DFT results

compound	symmetry	functional	G-modulus [GPa]	Young's modulus of elasticity [GPa]
Ca5Ga2N4	Cmce	r²SCAN	51	126
SnPbTe<sub>2</sub>	P4/mmm	r2SCAN+rVV10	29	73
pyrochlore V<sub>2</sub>Y<sub>2</sub>O<sub>7</sub>	-	r2SCAN+U	97	253
monoclinic TaLaO<sub>4</sub>	P2<sub>1</sub>/c	r²SCAN	60	157
Sr3CaO4	Pm-3m	r²SCAN	64	157
Ni<sub>13</sub>Fe<sub>3</sub>	P-6m2	r²SCAN	102	264
BeMgTe<sub>2</sub>	I-42d	r²SCAN	23	60
CuNiSr<sub>2</sub>	P6<sub>3</sub>/mmc	r2SCAN+rVV10	11	29
Sr<sub>7</sub>ZrB<sub>6</sub>O<sub>18</sub>	R-3	r²SCAN	38	89
perovskite TcCaO<sub>3</sub>	-	r²SCAN	91	236
Cr<sub>2</sub>F<sub>5</sub>	C2/c	r2SCAN+U	33	81
PtGeTe	P2<sub>1</sub>3	r²SCAN	74	185
Ag<sub>2</sub>Sc	I4/mmm	r²SCAN	40	106
C15 Ir<sub>2</sub>Y	-	PBEsol	97	252
GeV3O9	P4/ncc	r2SCAN+U	27	56
Ta<sub>2</sub>BC	Pmmn	r²SCAN	210	515